Simulation summary

r²SCAN predicts that Fe2CrGa (F-43m) has a formation energy of 0.0 eV/atom.
r²SCAN gives Ti4Ta4Mo3 (C2/m, monoclinic) a formation energy of -0.1 eV/atom.
r²SCAN+rVV10 predicts that C31H16BF13N2 (P1, triclinic) has a formation energy of -0.5 eV/atom.
r²SCAN gives Ba3In4Sn7 (C2/m, monoclinic) a formation energy of -0.4 eV/atom.
r²SCAN gives ZnSnO3 (zinc metastannate) (R-3c, rhombohedral) a formation energy of -1.7 eV/atom.
r²SCAN gives Ce3Pm4SmN8 (R-3m) a formation energy of -1.7 eV/atom.
r²SCAN+rVV10 gives Rb3Ce2AcS6 (C2/m, monoclinic) a formation energy of -2.1 eV/atom.
r²SCAN predicts that Y2Cr2Co15 (R-3m) has a formation energy of 0.0 eV/atom.
r²SCAN predicts that CaBi2TeO8 (Cmmm, orthorhombic) has a formation energy of -1.4 eV/atom.
r²SCAN gives KBeGaAs2 (C2/m, monoclinic) a formation energy of -0.5 eV/atom.
r²SCAN gives SrAgAu (P-6m2, hexagonal) a formation energy of -0.6 eV/atom.
r²SCAN gives HfTi2Rh5 (Pbam, orthorhombic) a formation energy of -0.8 eV/atom.
Experiment gives CsPO3 (phase not stated) a formation enthalpy of -296.7 kcal/mol (298 K). r²SCAN gives CsPO3 (cesium metaphosphate) (Pnma, orthorhombic) a formation energy of -2.4 eV/atom.
r²SCAN gives CoTa3S6 (P6322, hexagonal) a formation energy of -1.2 eV/atom.
r²SCAN gives SrCaZn10 (Pmmm, orthorhombic) a formation energy of -0.2 eV/atom.
r²SCAN+rVV10 gives RbK3Ag2Bi2 (Pm, monoclinic) a formation energy of -0.4 eV/atom.
r²SCAN predicts that W2RhIr9 (P4/mmm, tetragonal) has a formation energy of -0.2 eV/atom.
r²SCAN predicts that La10Sn3Bi3 (P-62m, hexagonal) has a formation energy of -0.9 eV/atom.
r²SCAN gives Cu2HgO (I41/amd, tetragonal) a formation energy of -0.3 eV/atom.
r²SCAN+rVV10 predicts that Al2SbAs (P-4m2, tetragonal) has a formation energy of -0.4 eV/atom.
r²SCAN predicts that RuAsTe (P21) has a formation energy of -0.4 eV/atom.
r²SCAN+rVV10 predicts that Cs(C2HO4)(C2H2O4)·2H2O (P-1, triclinic) has a formation energy of -1.2 eV/atom.
r²SCAN predicts that CmVO4 (I41/amd, tetragonal) has a formation energy of -3.2 eV/atom.
r²SCAN predicts that CeCo2Al8 (Pbam, orthorhombic) has a formation energy of -0.5 eV/atom.